formula, case, functional, remark, result
amorphous In-Ga oxide (In:Ga = 2:1), nearest metal to an H on metal at an O vacancy holding one H (charge -1; with two electrons trapped on metals), LAK on r²SCAN geometries, such values missed their lab check; a learned potential made the glass; most sites may ionize in a larger cell; some sites aren't minima in HSE06; some sites include a lasting rearrangement of the glass; most sites are probably less stable than at charge +1, "⁷¹Ga QCC magnitude (C_Q), avg. of 15 sites where the metal is Ga 15.7 MHz; ⁷¹Ga nuclear quadrupole coupling constant C_Q (smallest absolute value, 15 sites with Ga in that position) 7.9 MHz; absolute ⁷¹Ga C_Q (highest of 15 sites where that metal is Ga) 34.7 MHz; 1σ spread in the absolute ⁷¹Ga quadrupole coupling constant C_Q across 15 sites where the atom is Ga 9.0 MHz; average absolute C_Q of ⁷¹Ga, 5 sites with 3 O and 1 H neighbours 17.8 MHz; average absolute C_Q of ⁷¹Ga, 8 sites with 4 O and 1 H neighbours 16.2 MHz"
a-Ga2O3, metal with a share of the trapped electrons at an O vacancy (charge 0), r2SCAN, such values missed their lab check; a learned potential made the glass; some sites include a lasting rearrangement of the glass, "⁷¹Ga QCC magnitude (C_Q), avg. of 62 sites where the metal is Ga 22.0 MHz; ⁷¹Ga nuclear quadrupole coupling constant C_Q (smallest absolute value, 62 sites with Ga in that position) 5.7 MHz; absolute ⁷¹Ga C_Q (highest of 62 sites where that metal is Ga) 35.5 MHz; 1σ spread in the absolute ⁷¹Ga quadrupole coupling constant C_Q across 62 sites where the atom is Ga 6.5 MHz; mean magnitude of the ⁷¹Ga quadrupole coupling constant C_Q over the 41 sites bonded to 3 O 23.6 MHz; mean magnitude of the ⁷¹Ga quadrupole coupling constant C_Q over the 19 sites bonded to 4 O 19.9 MHz"